DFT results

| Crystal | Space group | Case | Theory | Remark | Result | measured |
|---|---|---|---|---|---|---|
| Ti2MoAl | - | (110) film, about 14 Å thick | HSE06 hybrid DFT | - | computed band gap 0.00 eV | - |
| Cd2 Hg3 Te5 | No. 44 | (100) face, 6.9 Å thin film | BEEF-vdW | doubtful: it includes the strain energy of another functional's geometry | surface energy σ 0.20 J/m^2 | - |
| Cu2 Li2 S4 Ti1 | No. 121 | - | GGA-PBEsol | - | Debye temperature Θ_D from the average sound velocity 306.2 K | - |
| La4 Sb1 Se2 Sn1 | No. 10 | neutral Sb-on-Se antisite defect (Sb_Se) (site 1 of 2), 32-atom simulation cell, with respect to the elemental phases | r2SCAN meta-GGA | - | formation enthalpy 1.65 eV | - |
| Cu1 O4 Sn3 | - | two-dimensional crystal | r2SCAN+D3(BJ) | doubtful | workfunction 4.71 eV | - |
| Cd1 Pb2 S3 | No. 63 | (001) face, 11.7 Å thin film | HSE06 hybrid DFT | - | surface energy σ 0.10 J/m^2 | - |
| Al1 Mg1 Ni1 Ru1 | No. 216 | (110) face, 4.2 Å thin film | r2SCAN meta-GGA | - | DOS within ~0.2 eV of E_F 1.214 states/eV per atom | - |
| Ca1 Ga1 Pt1 | No. 187 | - | r2SCAN-L | - | DOS within ~0.4 eV of E_F 0.550 states/eV per atom | - |
| Co1 Fe2 | No. 164 | - | GGA-PBEsol | - | volume 11.0 Å³ per atom | - |
| Mg4 O3 Se1 | No. 221 | - | LAK | - | volume 12.6 Å³ per atom | - |
| Ta4N5 | I4/m | - | HSE06 hybrid DFT | - | computed band gap 0.00 eV | - |
| AcTlSe2 | R-3m | (10-10) surface, 13.0 Å film | MACE-MPA-0 (machine-learned potential) | - | surface energy σ 0.55 J/m^2 | - |
| Al1 Fe1 Mg1 O4 | No. 74 | - | optPBE-vdW | not the ground state | largest single-site spin moment (m_max) 3.925 μ_B | - |
| Ba1 Cu1 F1 S1 | No. 129 | - | N12-SX | - | computed direct gap E_g,dir 2.800 eV | band gap 3.2 eV (P4/nmm, 298 K, bulk, undoped) |
| Fe3Ge | Pm-3m | Mn substituting for Fe, 1 in 24 | r2SCAN meta-GGA | - | unit-cell parameter a 3.665 Å; avg. dopant–NN distance (12 neighbors) 2.606 Å; relative change in volume per atom -0.077 % | - |
| Ga4 In2 Se1 Te5 | No. 8 | two-dimensional crystal, 2-layer stack | DFT-LDA | - | electron effective mass m* 0.22 m0 | - |
| F6 Pd1 Zn1 | No. 148 | Ga substitutional on Zn (Ga_Zn), 1 in every 4 substituted | mBJ | - | M_tot per cell 1 μ_B; largest single-site spin moment (m_max) 0.284 μ_B | - |
| Hf1 Rh4 Si1 Zn2 | No. 123 | Ga substitutional on Si (Ga_Si), 1 in every 4 substituted | GGA-PBEsol | - | DOS within ~0.4 eV of E_F 0.236 states/eV per atom | - |
| Br3 K2 Tl1 | No. 71 | (001) face, 7.0 Å thin film | HSE06 hybrid DFT | - | computed band gap 4.15 eV | - |
| Ba1 Ni1 O2 | - | film, in (100) orientation,, thickness of about 14 Å, with substitution of the outermost O by S | GGA-PBEsol | - | mean nearest-neighbour distance 2.099 Å; out-of-plane distance between the outermost atoms 14.52 Å; minimum distance d_min from a substitution site to any atom in the rest of the slab 2.116 Å | - |
| F6 K1 Mn1 Rb1 | No. 216 | (110) face, 11.8 Å thin film | GGA-PBEsol | - | surface energy σ 0.15 J/m^2 | - |
| Ba1 I1 O6 Rh1 | No. 149 | neutral Rh self-interstitial (Rh_i), 27 atoms per supercell | TM | - | M_tot per cell 1 μ_B; largest single-site spin moment (m_max) 0.420 μ_B | - |
| Sc6 Si1 Zn5 | No. 65 | (010) face, 14.0 Å thin film | HISS | - | workfunction 4.07 eV | - |
| Rb1 S2 Sc1 | No. 166 | (11-20) face, 5.7 Å thin film | DFT-LDA | - | surface energy σ 0.76 J/m^2 | - |